[r²SCAN+D3(BJ)] ordered In0.25Al0.75As0.75Sb0.25 [Cm] (remark: doubtful: it includes the strain energy of another functional's geometry): energy of formation = -0.44 eV/atom
[PET-OMat-S (machine-learned potential)] ZrMo2N3 [P63/mcm]: energy of formation = -0.76 eV/atom
[TM] TaRhCoZn [F-43m] (remark: doubtful: it includes the strain energy of another functional's geometry): energy of formation = -0.37 eV/atom
[OFR2] SrPd4Ag [F-43m] (remark: doubtful: it includes the strain energy of another functional's geometry): energy of formation = -0.31 eV/atom
[DFT (LDA)] PbGeGa2F10 [C2] (remark: doubtful: it includes the strain energy of another functional's geometry): energy of formation = -2.63 eV/atom
[PET-OMAD-S (machine-learned potential)] VMoN2 [P-6m2]: energy of formation = -1.01 eV/atom
[PET-MAD-S 1.6 (machine-learned potential)] Ti10B5CSi4 [Pm]: energy of formation = -0.56 eV/atom
[DFT (LDA)] Ba3Pb5Si4O16 [Pm] (remark: doubtful: it includes the strain energy of another functional's geometry): energy of formation = -2.62 eV/atom
[DFT-r2SCAN] PdPt3Cu4 [Im-3m]: energy of formation = -0.13 eV/atom
[DFT-PBEsol] Al2B4SbPAs4 [Cm]: energy of formation = 0.03 eV/atom
[DFT-r2SCAN] TiNbCoSi2 [C2/m]: energy of formation = -0.74 eV/atom
[DFT-PBEsol] CdCN2 [I-42d]: energy of formation = 0.08 eV/atom
[rVV10] HfPtSe3Te [Cm], isolated sheet, 1 layer thick: energy of formation = -0.57 eV/atom
[vdW-DF2] ScSi2TaO8 [I-4m2]: energy of formation = -3.23 eV/atom
[r²SCAN+rVV10] NaSnBr3 (sodium tin bromide) [Cmc21]: energy of formation = -1.36 eV/atom
[MACE-MPA-0 (machine-learned potential)] V2NiCu [P4/mmm]: energy of formation = -0.02 eV/atom